Calculated properties

Calculations on YLiS2O8 (Amm2) with MACE-MPA-0 (machine-learned potential) yield a formation enthalpy of -2.20 eV/atom. Calculations on LuGa2AlO6 (R3) with PBE yield a formation enthalpy of -2.51 eV/atom. Calculations on ordered AlAs0.875Sb0.125 (Pmm2) with PET-OMat-S (machine-learned potential) yield a formation enthalpy of -0.43 eV/atom. With PET-OMat-S (machine-learned potential), we obtain for HfZr2CN2 (C2/m) a formation enthalpy of -1.57 eV/atom. With RPBE, we obtain for TiIr2Al (P4/mmm) a formation enthalpy of -0.89 eV/atom. Calculations on CaSnZr2O6 (P4/mmm) with PBE yield a formation enthalpy of -2.75 eV/atom. With PBE, we obtain for Dy3CoHg2 (Fd-3m) a formation enthalpy of -0.16 eV/atom. With MACE-MPA-0+D3(BJ) (machine-learned potential), we obtain for ordered Ga4Sn0.5Ge0.5O8 (P-1) a formation enthalpy of -2.03 eV/atom. Calculations on ordered In0.75Ga0.25N (P-43m) with MACE-MPA-0 (machine-learned potential) yield a formation enthalpy of -0.07 eV/atom. Calculations on Mg6SeTe5 (Cmmm) with PET-MAD-S 1.6 (machine-learned potential) yield a formation enthalpy of -1.06 eV/atom. Calculations on stishovite (SiO2) (P42/mnm) with r2SCAN (remark: doubtful: it includes the strain energy of another functional's geometry) yield a formation enthalpy of -2.91 eV/atom. Measurements on SiO2 (P42/mnm) find a formation enthalpy of -874.4 kJ/mol (stishovite, 298 K). With PBE, we obtain for GeSiCSn (Pmm2) a formation enthalpy of 0.43 eV/atom. With PBE, we obtain for LiMnF4 (I41/amd) (remark: not the ground state) a formation enthalpy of -2.58 eV/atom. Calculations on Mg2AsI (R3m) with PET-OMat-S+D3(BJ) (machine-learned potential) yield a formation enthalpy of -0.65 eV/atom. Calculations on a sheet of NbWS2Te2 with PET-OMAD-S (machine-learned potential) yield a formation enthalpy of -0.60 eV/atom. With PBEsol, we obtain for TlGeI3 (P2_1/m) a formation enthalpy of -0.72 eV/atom. With PET-OMat-S (machine-learned potential), we obtain for Mo3Zr2N5 (R-3m) a formation enthalpy of -0.81 eV/atom. With PBEsol, we obtain for copper(I) fluoride (I4/mmm) a formation enthalpy of -0.77 eV/atom. Calculations on CdZn5O6 (P3m1) with PBEsol (remark: doubtful: it includes the strain energy of another functional's geometry) yield a formation enthalpy of -1.35 eV/atom. With PBEsol, we obtain for Y2Sc2GaN5 (R3m) a formation enthalpy of -1.55 eV/atom. Calculations on B2 ScAl (Pm-3m) with PBEsol yield a formation enthalpy of -0.47 eV/atom. With MACE-MPA-0 (machine-learned potential), we obtain for ordered WS0.5Te1.5 (P3m1) (remark: doubtful: it includes the strain energy of another functional's geometry) a formation enthalpy of -0.23 eV/atom. Calculations on Pd4S (P-421c) with r2SCAN yield a formation enthalpy of -0.22 eV/atom. In experiments on it, the formation enthalpy is -67 kJ/mol (298 K). Calculations on HfNbAlC (P-3m1) with PBE (remark: doubtful: it includes the strain energy of another functional's geometry) yield a formation enthalpy of -0.65 eV/atom.